First-principles data

We ran HSE06 ΔSCF on r2SCAN+rVV10 geometries on an O atom (in OH; bonded to H, and to As of the surface; donating an H bond to O) of reacted H2O2 (split into OH (on As) and OH (on Ga)) on bare In0.5Ga0.5As(110) (coverage 0.69 per nm²) (remark: not checked against measurements; the alloy is an ordered stand-in; other products may be lower) and found that its core-level O 1s binding-energy shift (relative to O bonded to H and O in gaseous H2O2) is -5.35 eV.
When an added O atom (bonded to 2 O at 1.43 to 1.44 Å with an angle of 104°; 5.4 Å into the amorphous HfO2 from the interface) at interstitial O (charge +2; 5.4 Å into the amorphous HfO2 from the interface) in a stack of amorphous HfO2 on amorphous SiO2 is calculated with HSE06 ΔSCF (remark: atoms' shifts narrowly missed their lab check; one small model of the interface; includes a wider rearrangement of the stack), the core-level O 1s binding-energy shift (relative to the mean line inside the amorphous HfO2 without the defect) is 4.90 eV.
When C on O's site next to La on Hf's site in monoclinic HfO2 (space group P21/c) (charge -1, on the O site with 4 Hf at 2.14 to 2.25 Å, atom: O with 2 Hf at 1.98 to 2.08 Å and 1 La at 2.30 Å, 2.3 Å from the defect) is calculated with r2SCAN ΔSCF (remark: such values missed their lab check), the core-level O 1s binding-energy shift (relative to the same site in the perfect crystal) is -0.72 eV, the core-level O 1s binding-energy shift (relative to the mean over O's sites in the perfect crystal) is -0.96 eV, the initial-state part of the O 1s shift (relative to the same site in the perfect crystal) is -0.67 eV and the final-state (screening) part of the O 1s shift (relative to the same site in the perfect crystal) is -0.05 eV.
When an O atom (neighbours In at 2.05 Å (which has 6 O), In at 2.19 Å (5 O), In at 2.21 Å (6 O); 3.93 Å from the defect) at an O vacancy holding one H (charge -1; as H on metal; the missing O was bonded to 1 In and 2 Ga; nearest metals Ga at 1.7 Å, Ga at 1.9 Å, In at 2.2 Å, In at 3.2 Å and Ga at 3.5 Å) in amorphous indium-gallium oxide (1:2 In:Ga) is calculated with r2SCAN ΔSCF (remark: not checked against measurements; a learned potential made the glass; the structure isn't a minimum in HSE06; metals trap two of the electrons, and in HSE06 such forms are almost never as stable as charge +1; without the cell's charged background, about 0.2 eV higher per unit of positive charge), the core-level O 1s binding-energy shift (relative to its element's mean in the defect-free film) is -1.09 eV.
We ran PBEsol ΔSCF on HSE06 geometries on an O atom (bonded to 2 Si at 1.66 to 1.85 Å and 1 Ga at 1.93 Å; 4.0 Å from the defect's centre; 0.5 Å into the amorphous SiO2 from the interface) at an O vacancy (charge +2; 1.4 Å into the amorphous SiO2 from the interface) in a stack of SiO2 on GaN(1-100) (remark: atoms' shifts narrowly missed their lab check; one small model of the interface; not converged with the cell's size) and found that its core-level O 1s binding-energy shift (relative to the mean line inside the amorphous SiO2 without the defect) is 0.99 eV and its initial-state part of the O 1s shift (relative to the mean line inside the amorphous SiO2 without the defect) is 2.16 eV.
When an O atom (of a hydroxyl; neighbours Zn at 2.07 Å (which has 4 O), In at 2.22 Å (6 O), In at 2.35 Å (6 O); H at 1.016 Å; 1.02 Å from the defect) at interstitial H (charge -1; as a hydroxyl; nearest metals Zn at 2.2 Å, Zn at 2.4 Å, In at 2.5 Å, Zn at 2.7 Å and In at 2.7 Å) in amorphous In-Ga-Zn oxide (In:Ga:Zn = 5:1:6) is calculated with r2SCAN ΔSCF (remark: a learned potential made the glass; it may ionize in a larger cell; metals trap two of the electrons, and in HSE06 such forms are almost never as stable as charge +1; without the cell's charged background, about 0.2 eV higher per unit of positive charge), the core-level O 1s binding-energy shift (relative to its element's mean in the defect-free film) is 1.11 eV.
We ran HSE06 ΔSCF on r2SCAN geometries on an O atom (neighbours Ga at 1.89 Å (which has 4 O), Ga at 1.89 Å (4 O), In at 2.27 Å (5 O), In at 2.28 Å (6 O); 2.49 Å from the defect) at an O vacancy (charge +2; the missing O was bonded to 3 In and 1 Ga; nearest metals Ga at 2.3 Å, In at 2.6 Å, In at 2.6 Å, In at 2.6 Å and Zn at 2.7 Å) in amorphous In-Ga-Zn oxide (In:Ga:Zn = 4:1:1) (remark: not checked against measurements; a learned potential made the glass; without the cell's charged background, about 0.2 eV higher per unit of positive charge) and found that its core-level O 1s binding-energy shift (relative to its element's mean in the defect-free film) is 1.10 eV.
We ran PBEsol ΔSCF on HSE06 geometries on an O atom (bonded to 1 Si at 1.61 Å and 1 As at 1.83 Å with an angle of 114°; bonded to the added As; 3.0 Å into the amorphous SiO2 from the interface at the Si face (0001) of 4H-SiC) at a Si dangling bond (backed by three O) with As in place of the Si (charge 0; 4.7 Å into the amorphous SiO2 from the interface at the Si face (0001) of 4H-SiC) in a stack of SiO<sub>2</sub>/4H-SiC stack with (0001) and (000-1) interfaces (remark: atoms' shifts narrowly missed their lab check; one small model of the interface) and found that its core-level O 1s binding-energy shift (relative to the same atom without the defect) is -0.55 eV, its initial-state part of the O 1s shift (relative to the same atom without the defect) is -0.02 eV and its final-state (screening) part of the O 1s shift (relative to the same atom without the defect) is -0.53 eV.
When an O atom (neighbours Zn at 1.90 Å (which has 4 O), Zn at 1.97 Å (4 O), In at 2.11 Å (6 O)) in non-crystalline In–Ga–Zn oxide with [In]:[Ga]:[Zn] = 1:3:6 (pristine, quenched model 8) is calculated with r2SCAN ΔSCF (remark: not checked against measurements; a learned potential made the glass), the core-level O 1s binding-energy shift (relative to its element's mean in the defect-free film) is -1.02 eV.
We ran HSE06 ΔSCF on an O atom (bonded to 1 Zn at 1.99 Å and 3 In at 2.13 to 2.40 Å; 4.7 Å from the defect's centre; 4.4 Å into the amorphous InGaZn4O7 from the interface) at an O vacancy with added NH (charge 0; 1.2 Å into the amorphous InGaZn4O7 from the interface) in a stack of a-HfO<sub>2</sub>/a-InGaZn<sub>4</sub>O<sub>7</sub> stack (remark: atoms' shifts narrowly missed their lab check; one small model of the interface) and found that its core-level O 1s binding-energy shift (relative to the same atom without the defect) is 0.06 eV.
When an O atom (bonded to 3 Hf at 2.06 to 2.56 Å and 1 Zn at 2.13 Å; 2.2 Å from the defect's centre; 1.6 Å into the amorphous HfO2 from the interface) at an O vacancy (charge +2; 3.3 Å into the amorphous HfO2 from the interface) in a stack of a-HfO<sub>2</sub>/a-InGaZnO<sub>4</sub> stack is calculated with r2SCAN ΔSCF on HSE06 geometries (remark: atoms' shifts narrowly missed their lab check; one small model of the interface), the core-level O 1s binding-energy shift (relative to the same atom without the defect) is 0.53 eV.
When an O atom (neighbours Ga at 1.85 Å (which has 4 O), Ga at 1.87 Å (4 O), Ga at 1.92 Å (4 O); 3.99 Å from the defect) at an O vacancy (charge +2; the missing O was bonded to 2 Ga and 1 Zn; nearest metals Ga at 2.1 Å, Zn at 2.1 Å, Ga at 2.5 Å, Zn at 2.8 Å and Ga at 3.1 Å) in amorphous Ga-Zn oxide (Ga:Zn = 2:1) is calculated with HSE06 ΔSCF on r2SCAN geometries (remark: not checked against measurements; a learned potential made the glass; includes a lasting rearrangement of the glass; without the cell's charged background, about 0.2 eV higher per unit of positive charge), the core-level O 1s binding-energy shift (relative to its element's mean in the defect-free film) is 0.52 eV.
We ran r2SCAN ΔSCF on an O atom (bonded to 3 W at 2.06 to 2.35 Å and 1 Hf at 2.06 Å; 2.6 Å from the defect's centre; 1.4 Å outside the electrode's outer plane) at interstitial O (1.3 Å outside the electrode's outer plane) in a stack of W(110)/a-HfO<sub>2</sub>/W(110) (+6.2 O/nm²) (remark: atoms' shifts narrowly missed their lab check; one small model of the interface; the stack has a lower, rebuilt form; includes a wider rearrangement of the stack; the shift's zero is unsure by a few tenths of an eV) and found that its core-level O 1s binding-energy shift (relative to the mean line 3 to 5.5 Å from the metal in the amorphous HfO2 without the defect) is 0.08 eV.
When an O atom (bonded to 1 H at 1.01 Å and 3 In at 2.18 to 2.28 Å; bonded to the added H; 3.8 Å into the amorphous In2O3 from the interface) at an In vacancy with added 3 H (charge 0; 3.4 Å into the amorphous In2O3 from the interface) in a stack of a-HfO<sub>2</sub>/a-In<sub>2</sub>O<sub>3</sub> stack is calculated with HSE06 ΔSCF (remark: atoms' shifts narrowly missed their lab check; one small model of the interface; includes a wider rearrangement of the stack), the core-level O 1s binding-energy shift (relative to the mean line inside the amorphous In2O3 without the defect) is 1.04 eV.
When an O atom (neighbours Zn at 1.83 Å (which has 3 O), Zn at 1.96 Å (4 O), Zn at 2.02 Å (4 O), In at 2.40 Å (6 O); 2.82 Å from the defect) at an O vacancy (charge +2; the missing O was bonded to 1 Ga and 3 Zn; nearest metals Zn at 2.2 Å, Ga at 2.2 Å, Zn at 2.2 Å, Zn at 2.6 Å and Ga at 3.2 Å) in non-crystalline In–Ga–Zn oxide with [In]:[Ga]:[Zn] = 2:1:3 is calculated with LAK ΔSCF on r2SCAN geometries (remark: not checked against measurements; a learned potential made the glass; includes a lasting rearrangement of the glass; without the cell's charged background, about 0.2 eV higher per unit of positive charge), the core-level O 1s binding-energy shift (relative to its element's mean in the defect-free film) is 0.66 eV.
When an O atom (bonded to 2 Si at 1.73 to 1.77 Å and 1 Al at 1.81 Å; 3.3 Å from the defect's centre; 1.4 Å into the amorphous SiO2 from the interface) at an O vacancy with added H (charge +3; 0.6 Å into the amorphous Al2O3 from the interface) in a stack of a-Al<sub>2</sub>O<sub>3</sub>/a-SiO<sub>2</sub> stack is calculated with HSE06 ΔSCF (remark: atoms' shifts narrowly missed their lab check; one small model of the interface; includes a wider rearrangement of the stack; atoms move off their sites; the passivant doesn't stay bonded at the defect), the core-level O 1s binding-energy shift (relative to the same atom without the defect) is 3.85 eV.
We ran HSE06 ΔSCF on r2SCAN+rVV10 geometries on an O atom (bonded to C and Al; accepting an H bond from N) of intact adsorbed AlMe2(OiPr) on β-Si<sub>3</sub>N<sub>4</sub> (0001) surface holding 6.0 F atoms and 6.0 NH species per nm² (coverage = 0.67/nm2) (remark: not checked against measurements; at best metastable, as a reacted form is lower) and found that its core-level O 1s binding-energy shift (relative to O bonded to C and Al in gaseous AlMe2(OiPr)) is -1.00 eV.
We ran HSE06 ΔSCF on r2SCAN+rVV10 geometries on an O atom (in C9H22O4V; bonded to C and V; one of 3 alike) of the adsorbed product of the step O-H* + VO(OiPr)3 → O-V(OH)(OiPr)3* on α-cristobalite SiO<sub>2</sub>(101) slab with single (Q3) silanols at a coverage of 4.9 nm⁻² (coverage = 0.61/nm2) (remark: not checked against measurements; the product may have lower forms) and found that its core-level O 1s binding-energy shift (relative to O bonded to C and V in gaseous VO(OiPr)3) is 0.42 eV.
We ran r2SCAN ΔSCF on r2SCAN+rVV10 geometries on an O atom (bonded to C and Ti, and to Ir of the surface; one of 3 alike) of intact adsorbed Ti(OMe)4 on Ir(111), with a quarter layer of O in fcc hollows (2×2) (coverage 0.98 per nm²) (remark: not checked against measurements; a bond of the surface opens) and found that its core-level O 1s binding-energy shift (relative to O bonded to C and Ti in gaseous Ti(OMe)4, after adding the adsorbate-free surface's work function) is -0.42 eV, its initial-state part of the O 1s shift (relative to O bonded to C and Ti in gaseous Ti(OMe)4, after adding the adsorbate-free surface's work function) is 2.07 eV and its final-state (screening) part of the O 1s shift (relative to O bonded to C and Ti in gaseous Ti(OMe)4, after adding the adsorbate-free surface's work function) is -2.49 eV.
When a surface O atom (bonded to H and 2 La, and to Al of the adsorbate; donating an H bond to O; 0.2 Å above the adsorbate-free surface's top heavy atom) beside the adsorbed product of the step O-AlEt2* + H2O → O-AlEt(OH)* + C2H6 (earlier: AlEt3 monomer binds at O-H and loses Et as C2H6) on La<sub>2</sub>O<sub>3</sub>(0001) (hexagonal, hydroxylated, 10.0 OH/nm²) (coverage = 0.83/nm2) is calculated with PBEsol ΔSCF on r2SCAN+rVV10 geometries (remark: its lab check passed, but had no case like this; one of several forms of this termination; the surface is metastable, as it has a lower form; the substrate's O line converged slowly; the product may have lower forms; a little less sure, as it converged slowly), the core-level O 1s binding-energy shift (relative to the substrate's own line) is 2.95 eV.
When an O atom (neighbours Ga at 1.87 Å (which has 5 O), In at 2.08 Å (4 O), In at 2.21 Å (5 O); 1.61 Å from the defect) at an O vacancy (charge +2; the missing O was bonded to 2 In, 1 Ga and 1 Zn; nearest metals In at 2.1 Å, Ga at 2.4 Å, In at 2.7 Å, Zn at 2.7 Å and In at 3.5 Å) in non-crystalline In–Ga–Zn oxide with [In]:[Ga]:[Zn] = 2:1:1 is calculated with LAK ΔSCF on r2SCAN geometries (remark: not checked against measurements; a learned potential made the glass; without the cell's charged background, about 0.2 eV higher per unit of positive charge), the core-level O 1s binding-energy shift (relative to its element's mean in the defect-free film) is 0.65 eV.
We ran PBEsol ΔSCF on r2SCAN geometries on titanium-site vanadium in rutile TiO<sub>2</sub> (space group P4<sub>2</sub>/mnm) (charge +1, atom: O with 1 V at 1.76 Å and 2 Ti at 2.08 to 2.13 Å, 1.8 Å from the defect) (remark: such values missed their lab check) and found that its core-level O 1s binding-energy shift (relative to the perfect crystal) is 0.32 eV.
When an O atom (bonded to 1 Si at 1.61 Å and 1 Ti at 1.89 Å with an angle of 116°; 4.2 Å from the defect's centre; 1.9 Å into the amorphous SiO2 from the electrode's outer plane) at La on Si's site (2.9 Å into the amorphous SiO2 from the electrode's outer plane) in a stack of amorphous SiO2 between TiN(001) electrodes with 1.7 more O per nm² is calculated with LAK ΔSCF on r2SCAN geometries (remark: atoms' shifts narrowly missed their lab check; one small model of the interface; atoms move off their sites), the core-level O 1s binding-energy shift (relative to the same atom without the defect) is -2.74 eV.
When an O atom (of a hydroxyl; neighbours In at 2.25 Å (which has 5 O), In at 2.29 Å (6 O), In at 2.32 Å (6 O); H at 0.971 Å; 0.97 Å from the defect) at interstitial H (charge +1; as a hydroxyl; nearest metals Zn at 2.4 Å, In at 2.6 Å, Zn at 2.8 Å, In at 2.9 Å and In at 2.9 Å) in amorphous In-Zn oxide (In:Zn = 2:1) is calculated with LAK ΔSCF on r2SCAN geometries (remark: a learned potential made the glass; without the cell's charged background, about 0.2 eV higher per unit of positive charge), the core-level O 1s binding-energy shift (relative to its element's mean in the defect-free film) is 1.69 eV.